First-principles data

Crystal  Space group  System  Theory  Result
Sb4Se3Te3  Pm  -2% uniaxial strain along [100]  PBE+D3(BJ)  maximum first-shell bond length around antimony 3.555 Å; average transverse strain 0.875 %
S3 Sb4 Te3  Immm, no. 71  at p = 8 GPa  DFT-LDA  maximum first-shell bond length around antimony 3.084 Å; volume change -10.66 %
TaSbO5  Pm  -1.6% biaxial strain in the (100) plane  DFT-LDA  maximum first-shell bond length around antimony 2.066 Å; perpendicular strain ε⊥ along the (100) normal 1.333 %
As1 In4 P2 Sb1  Pmm2, no. 25  +2.25% axial strain in the [010] direction  GGA-PBE  maximum first-shell bond length around antimony 2.823 Å; average transverse strain -0.631 %
stibiocolumbite (SbNbO₄)  -  (001) in-plane biaxial strain of -1%  r²SCAN  maximum first-shell bond length around antimony 2.526 Å
Ga1 In1 N1 Sb1  Pmc2₁, no. 26  -  r²SCAN  maximum first-shell bond length around antimony 2.873 Å
Al1 Ga3 In1 Sb5  Pm, no. 6  +2% axial strain in the [001] direction  GGA-PBEsol  maximum first-shell bond length around antimony 2.837 Å; average transverse strain -0.439 %
iron antimonate (FeSbO₄)  F222, no. 22  (100) in-plane biaxial strain of +1.6%  r²SCAN  maximum first-shell bond length around antimony 2.006 Å; perpendicular strain ε⊥ along the (100) normal -0.807 %
InGa2Sb3  Imm2  -2% biaxial strain in the (001) plane  GGA-PBEsol  maximum first-shell bond length around antimony 2.801 Å; perpendicular strain ε⊥ along the (001) normal 1.921 %
As3 In2 P1 Sb2  Pmm2, no. 25  -  GGA-PBEsol  maximum first-shell bond length around antimony 3.054 Å
B1 N2 Sb1  C2/m, no. 12  (100) in-plane biaxial strain of +2.4%  rVV10  maximum first-shell bond length around antimony 2.150 Å; perpendicular strain ε⊥ along the (100) normal -1.752 %
In4 P1 Sb3  Pmm2, no. 25  +3.6% axial strain in the [001] direction  GGA-PBEsol  maximum first-shell bond length around antimony 2.852 Å; average transverse strain -1.214 %
NbSb2  C2/m  -1.6% biaxial strain in the (010) plane  r²SCAN  maximum first-shell bond length around antimony 3.032 Å; perpendicular strain ε⊥ along the (010) normal 1.276 %
In4Ga2As3Sb3  Amm2  at 3 GPa  GGA-PBEsol  maximum first-shell bond length around antimony 3.011 Å; volume change -5.373 %
HfWSbP  Imm2  -1.2% biaxial strain in the (001) plane  GGA-PBE  maximum first-shell bond length around antimony 2.891 Å; perpendicular strain ε⊥ along the (001) normal 1.292 %
antimony selenide (Sb₂Se₃)  Pnma, no. 62  (100) in-plane biaxial strain of -0.75%  PBE+D3(BJ)  maximum first-shell bond length around antimony 3.084 Å; perpendicular strain ε⊥ along the (100) normal 0.735 %